| Crystal | System | Functional | Remark | Result |
|---|---|---|---|---|
| α-cristobalite SiO₂(101) slab with 4.9 single Si–OH groups per square nanometer of surface | reaction Ge-O-H* + SiCl4 → Ge-O-SiCl3* + HCl (next cycle's ligand exchange; following O-H* + GeCl4 → O-GeCl3* + HCl and then O-GeCl3* + H2O → O-GeCl2(OH)* + HCl and then O-GeCl2(OH)* + H2O → O-GeCl(OH)2* + HCl and then O-GeCl(OH)2* + H2O → O-Ge(OH)3* + HCl; the grafted Ge is bonded to one O of the surface), 1.63 nm² cell | transition-state theory on r2SCAN+rVV10 | this method missed its lab check on barriers; a lower path may exist | log_10 k(300 °C) for barrier crossing by the adsorbed reactant (k in s⁻¹) 5.1; log_10 k(400 °C) for barrier crossing by the adsorbed reactant (k in s⁻¹) 6.1 |
| H-terminated Ge(100)-(2×1) with one H per dimer atom | reaction Ge-H* + SiCl4 → Ge-Cl* + SiHCl3 (ligand's swap with surface hydrogen), 1.28 nm² cell | transition-state theory on HSE06-D3(BJ)//r2SCAN+rVV10 | not checked against measurements | base-10 logarithm of the rate constant (s⁻¹) at 300 °C, with the adsorbed state as the initial state -0.4; base-10 logarithm of the rate constant (s⁻¹) at 400 °C, with the adsorbed state as the initial state 1.5 |